tetragonal Ir<sub>2</sub>CuZn intermetallic in P4mm, +0.75% uniaxial strain parallel to [100] by PBEsol -> average DOS within approximately ±0.2 eV of the Fermi level 0.745 states/eV per atom, average Fermi velocity 3.557 10⁵ m/s, strain energy per atom 0.655 meV/atom, σ<sub>uniaxial</sub> (tensile > 0) 1.936 GPa
cubic chromium silicide (Cr<sub>3</sub>Si) in Pm-3n, -3% isotropic strain within the (111) plane by r²SCAN (remark: doubtful) -> strain energy per atom 35.73 meV/atom
trigonal Mg<sub>6</sub>SeO<sub>5</sub> in P31m by r2SCAN-L -> ΔH<sub>mix</sub> relative to MgSe (P63mc) and MgO (P63mc) 71.51 meV/atom
CsNaHgTe2 in I-4m2 by PBEsol -> volume per atom 34.7 Å^3/atom
monoclinic CdHg<sub>3</sub>SeS<sub>2</sub>Te in Cm by HSE06 -> computed E<sub>g</sub> 0.36 eV
cubic titanium telluride (Ti<sub>3</sub>Te) in Pm-3m by LDA -> volume per atom 16.6 Å^3/atom
β-KrF<sub>2</sub>, external pressure of 0.5 GPa by r²SCAN -> computed E<sub>g</sub> 3.19 eV
cotunnite HfO<sub>2</sub>, biaxially strained by +2.4% in the (001) plane, cell otherwise fixed by evGW0@r2SCAN -> computed E<sub>g</sub> 4.99 eV; vs experimental value: unstrained HfO2 (monoclinic, P21/c): band gap 5.7 eV
tetragonal Cd<sub>2</sub>SnGeAs<sub>4</sub> in I-42m by PBEsol -> average DOS within approximately ±0.4 eV of the Fermi level 0.168 states/eV per atom, arithmetic mean of the Voigt and Reuss shear moduli 23.30 GPa, Young's modulus (Voigt–Reuss–Hill average) 61.56 GPa, second-order elastic constant C<sub>11</sub> 76.20 GPa, second-order elastic constant C<sub>12</sub> 46.40 GPa, second-order elastic constant C<sub>13</sub> 47.01 GPa
Ba2Au2SnAs in P-6m2 by PBEsol -> volume per atom 28.8 Å^3/atom
orthorhombic potassium gold arsenide (K<sub>2</sub>AuAs) in Cmcm by PBEsol -> arithmetic mean of the Voigt and Reuss shear moduli 11.02 GPa, Young's modulus (Voigt–Reuss–Hill average) 28.50 GPa, Voigt-Reuss-Hill Poisson ratio ν<sub>VRH</sub> 0.293, longitudinal sound velocity v<sub>l</sub> (polycrystalline) 2.728 km s⁻¹, shear sound speed (polycrystalline) 1.476 km s⁻¹
hexagonal scandium titanium nitride (ScTiN) in P-6m2 by HSE06 (remark: without LO-TO splitting) -> top zone-centre optical mode 636 cm^-1
trigonal TiSn<sub>3</sub>S<sub>3</sub>Se<sub>5</sub> in P3m1 by r2SCAN+D3(BJ) -> frequency of the lowest Γ-point optical mode (negative values denote imaginary frequencies) 15.62 cm^-1
tetragonal Si<sub>2</sub>GeC in P-4m2 by HSE12s -> average DOS within approximately ±0.4 eV of the Fermi level 0.106 states/eV per atom
rhombohedral Ga<sub>7</sub>As<sub>6</sub>Sb in R3m by PET-OMAD-S+D3(BJ) (machine-learned potential) (remark: without LO-TO splitting) -> top zone-centre optical mode 273 cm^-1
TiIrCoAl in F-43m by r²SCAN -> formation energy from the elements -0.91 eV atom⁻¹